DFT-PBEsol run on Ge2 Ta1 Zr1 [Pmm2, orthorhombic], at 5 gigapascals finished: d_max from Zr to its first coordination shell = 3.053 Å, volume change = -3.151 %
DFT-PBEsol run on O6 Sr2 Ti1 Zr1 [Amm2, orthorhombic], at 4 gigapascals finished: d_max from Zr to its first coordination shell = 2.070 Å, volume change = -2.611 %
DFT (LDA) run on ZrTiO4 [Cmmm] finished: d_max from Zr to its first coordination shell = 2.088 Å
DFT-PBEsol run on Ni1 Si2 Zr1 [Pmn2₁, orthorhombic], biaxial ε_∥ = -0.5%, (001) plane finished: d_max from Zr to its first coordination shell = 3.400 Å, lattice strain perpendicular to the (001) planes = 0.431 %
DFT-PBEsol run on monoclinic zirconium(IV) oxide [P2₁/c, monoclinic], biaxial ε_∥ = -3%, (001) plane finished: d_max from Zr to its first coordination shell = 2.275 Å, lattice strain perpendicular to the (001) planes = 3.215 %
DFT-PBEsol run on Ca1 Co2 Mn2 Zr1 [Imm2, orthorhombic] finished: d_max from Zr to its first coordination shell = 3.075 Å
DFT-r2SCAN run on lead(II) zirconate (PbZrO₃) [Amm2, orthorhombic], biaxial ε_∥ = +0.8%, (010) plane finished: d_max from Zr to its first coordination shell = 2.222 Å, lattice strain perpendicular to the (010) planes = -0.605 %
DFT-r2SCAN run on Hf1 O8 Ti2 Zr1 [Cmm2, orthorhombic], -1% uniaxial deformation along [100] finished: d_max from Zr to its first coordination shell = 2.093 Å, average transverse strain = 0.133 %
DFT-PBEsol run on Hf3 O8 Zr1 [Pmm2, orthorhombic], biaxial ε_∥ = +2.25%, (100) plane finished: d_max from Zr to its first coordination shell = 2.088 Å, lattice strain perpendicular to the (100) planes = -1.706 %
DFT-PBE run on Co4HfZrSi4 [Cmmm], at 2.5 GPa finished: d_max from Zr to its first coordination shell = 3.043 Å, volume change = -1.281 %
DFT-PBEsol run on Zr5CN4 [C2/m], +1% biaxial strain in the (001) plane finished: d_max from Zr to its first coordination shell = 2.335 Å, lattice strain perpendicular to the (001) planes = -0.566 %
DFT-PBEsol run on BaSrZr2O6 [Amm2] finished: d_max from Zr to its first coordination shell = 2.109 Å
DFT-PBE run on N3 Ti2 Zr1 [Immm, orthorhombic], biaxial ε_∥ = +0.5%, (010) plane finished: d_max from Zr to its first coordination shell = 2.250 Å, lattice strain perpendicular to the (010) planes = -0.218 %
DFT-r2SCAN run on Ba3 O9 Ti2 Zr1 [Pmm2, orthorhombic], at 4 gigapascals finished: d_max from Zr to its first coordination shell = 2.125 Å, volume change = -2.597 %
DFT-PBEsol run on Hf1 N1 Zr1 [Cmmm, orthorhombic], at 8 gigapascals finished: d_max from Zr to its first coordination shell = 2.222 Å, volume change = -3.659 %
DFT-PBE run on Mo1 Si4 Ti2 Zr1 [Pm, monoclinic], -1% uniaxial deformation along [001] finished: d_max from Zr to its first coordination shell = 2.837 Å, average transverse strain = 0.298 %
DFT-PBE run on ZrTiSi2 [Pmn21], +0.8% biaxial strain in the (010) plane finished: d_max from Zr to its first coordination shell = 2.946 Å, lattice strain perpendicular to the (010) planes = -0.639 %
DFT-PBEsol run on lead zirconate titanate 50/50 (Pb₂ZrTiO₆) [Amm2, orthorhombic], at 5 gigapascals finished: d_max from Zr to its first coordination shell = 2.240 Å, volume change = -3.825 %
DFT-PBEsol run on Hf1 O8 Ti1 Zr2 [Pm, monoclinic], +1.2% uniaxial deformation along [100] finished: d_max from Zr to its first coordination shell = 2.123 Å, average transverse strain = -0.516 %
DFT-PBEsol run on Pb3ZrTi2O9 [Cm], +0.5% biaxial strain in the (001) plane finished: d_max from Zr to its first coordination shell = 2.303 Å, lattice strain perpendicular to the (001) planes = -0.279 %
DFT-PBEsol run on Hf1 N3 Ti1 Zr1 [Imm2, orthorhombic] finished: d_max from Zr to its first coordination shell = 2.282 Å
DFT-PBE run on Hf3 N4 Zr3 [C2/m, monoclinic], +3% uniaxial deformation along [001] finished: d_max from Zr to its first coordination shell = 2.336 Å, average transverse strain = -0.659 %
DFT-PBE run on Hf2 O8 Ti1 Zr1 [Pmm2, orthorhombic], biaxial ε_∥ = +2%, (001) plane finished: d_max from Zr to its first coordination shell = 2.095 Å, lattice strain perpendicular to the (001) planes = -3.112 %
DFT-PBE run on Zr2TiNiSi4 [Pm], -1% uniaxial strain along [010] finished: d_max from Zr to its first coordination shell = 3.488 Å, average transverse strain = 0.362 %
PBE+D3(BJ) run on Mo3 S8 Zr1 [Pmm2, orthorhombic], biaxial ε_∥ = +1.2%, (010) plane finished: d_max from Zr to its first coordination shell = 2.568 Å, lattice strain perpendicular to the (010) planes = -0.418 %
DFT-PBE run on Cr2 Hf1 N4 Zr1 [Cmmm, orthorhombic], biaxial ε_∥ = -1.5%, (001) plane finished: d_max from Zr to its first coordination shell = 2.225 Å, lattice strain perpendicular to the (001) planes = 0.849 %
DFT-PBE run on β-zirconium monosilicide finished: d_max from Zr to its first coordination shell = 2.921 Å
r2SCAN+D3(BJ) run on HfZr2TiSe8 [P2/m], -0.5% biaxial strain in the (100) plane finished: d_max from Zr to its first coordination shell = 2.692 Å, lattice strain perpendicular to the (100) planes = 0.214 %
DFT-PBEsol run on Hf2 Nb1 O8 Zr1 [Amm2, orthorhombic], +0.75% uniaxial deformation along [100] finished: d_max from Zr to its first coordination shell = 2.345 Å, average transverse strain = -0.254 %
DFT-PBE run on HfZrO4 [Pc], +1.5% biaxial strain in the (100) plane finished: d_max from Zr to its first coordination shell = 2.363 Å, lattice strain perpendicular to the (100) planes = -0.910 %
DFT-PBE run on Nb1 Si8 Ti4 Zr3 [Pmm2, orthorhombic], biaxial ε_∥ = -0.8%, (001) plane finished: d_max from Zr to its first coordination shell = 3.098 Å, lattice strain perpendicular to the (001) planes = 1.071 %
DFT-PBEsol run on Al1 Hf2 Zr1 [Pmm2, orthorhombic], biaxial ε_∥ = +0.8%, (010) plane finished: d_max from Zr to its first coordination shell = 3.149 Å, lattice strain perpendicular to the (010) planes = -0.723 %